Calculated properties

MgNi$_4$Ga$_3$ in No. 166 by r²SCAN => formation energy -0.4 eV per atom
ScTi2Fe3 in P4/mmm by optPBE-vdW (remark: doubtful: it includes the strain energy of another functional's geometry) => formation energy -0.4 eV per atom
CaMgAgInSe$_4$ in No. 82 by HSE => formation energy -1.1 eV per atom
RbSb$_2$ in No. 12 by r²SCAN => formation energy -0.4 eV per atom